Simulation summary

Sn2Ge3S2Te3 (Cm), -0.8% uniaxial strain along [010] | r²SCAN | strain energy per atom: 0.330 meV atom⁻¹ | uniaxial normal stress (compression negative): -0.450 GPa
PdTaNbSe₆ (Cm, No. 8) | r2SCAN+rVV10 | minimum first-shell coordination distance d_min of Ta: 2.600 Å | d_max from Ta to its first coordination shell: 2.731 Å
Mg10GeBi (C2), at 3 GPa | PBE | electronic density of states near the Fermi level (within about 0.4 eV): 0.429 states/eV per atom
Zr₁₁VO₂₄ (Pmm2, No. 25), (001) in-plane biaxial strain of +3%, no out-of-plane cell relaxation | HSEsol | largest local spin magnetic moment μ_spin: 0.781 μB
HfSiN₂O (P2₁, No. 4) | LDA+U (remark: doubtful) | electron effective mass: 3.51 m0
Ta5Al2C3 (R-3m) | PBEsol | electronic density of states near the Fermi level (within about 0.2 eV): 0.202 states/eV per atom
Ti₂SiCN₂ (P3m1, No. 156) | optB88-vdW | electronic density of states near the Fermi level (within about 0.2 eV): 0.216 states/eV per atom
SnPbGe₂Si₁₆ (Pm, No. 6), (001) in-plane biaxial strain of +4.5%, no out-of-plane cell relaxation | PBE | mean distance to the closest neighbouring atom: 2.432 Å | minimum first-shell coordination distance d_min of Ge: 2.458 Å | d_max from Ge to its first coordination shell: 2.521 Å
LaLuAl2O6 (P-3m1), at 3 GPa | PBE0@PBE | calculated VBM–CBM gap: 6.10 eV
MoSi3C4 (Cm), -2% uniaxial strain along [001] | MACE-MPA-0 (machine-learned potential) | cell volume per atom: 10.9 A^3/atom
Nb₂Se₈I (I422, No. 97) | PBE | E_form: -0.60 eV atom⁻¹
TiTaW₆ (Pmmm, No. 47), (001) in-plane biaxial strain of +1.6% | r²SCAN | electronic density of states near the Fermi level (within about 0.2 eV): 0.537 states/eV per atom | strain energy per atom: 11.77 meV atom⁻¹ | mean in-plane stress (negative in compression): 7.453 GPa
MgCuO2 (R-3m) | r²SCAN (remark: doubtful: it includes the strain energy of another functional's geometry) | E_form: -1.75 eV atom⁻¹
Ta₂O₅ (Pmmn, No. 59), (100) in-plane biaxial strain of +1.5% | SevenNet-0+D3(BJ) (machine-learned potential) (remark: doubtful) | strain energy per atom: 6.345 meV atom⁻¹ | mean in-plane stress (negative in compression): 4.497 GPa
MnZnOTe (P3m1, No. 156), (0001) in-plane biaxial strain of -1% | PBE | strain component in the direction normal to (0001): 0.902 %
antifluorite Ir₂P | AM05 | calculated VBM–CBM gap: 0.00 eV